Calculated properties

Compound & Method & Remark & Result \\
\hline
single Mn adatom at an A step (with a square microfacet) of Pt(111) & transition-state theory on PBEsol & the same calculation in r2SCAN+rVV10 missed its lab check on barriers; only a scale, as the barrier is under 3 kT & rate per path of hopping on the terrace (400 °C) 1.5e+11 s⁻¹ \\
single Sn adatom at an A step (with a square microfacet) of Co(0001) & transition-state theory on RPBE & the same calculation in r2SCAN+rVV10 missed its lab check on barriers; only a scale, as the barrier is under 3 kT & rate per path of hopping on the terrace (25 °C) 2e+11 s⁻¹; rate per path of hopping on the terrace (100 °C) 2.5e+11 s⁻¹; rate per path of hopping on the terrace (250 °C) 3.4e+11 s⁻¹; rate per path of hopping on the terrace (400 °C) 3.9e+11 s⁻¹ \\
single Mn adatom at an A step (with a square microfacet) of Rh(111) & transition-state theory on RPBE with PBEsol's prefactor & the same calculation in r2SCAN+rVV10 missed its lab check on barriers; only a scale, as the barrier is under 3 kT & rate per path of hopping on the terrace (250 °C) 1.8e+11 s⁻¹; rate per path of hopping on the terrace (400 °C) 3.1e+11 s⁻¹ \\
single Ag adatom at an A step (with a square microfacet) of Ni(111) & transition-state theory on RPBE & the same calculation in r2SCAN+rVV10 missed its lab check on barriers; only a scale, as the barrier is under 3 kT & rate per path of hopping on the terrace (25 °C) 2.1e+11 s⁻¹; rate per path of hopping on the terrace (100 °C) 2.8e+11 s⁻¹; rate per path of hopping on the terrace (250 °C) 4.1e+11 s⁻¹; rate per path of hopping on the terrace (400 °C) 5e+11 s⁻¹ \\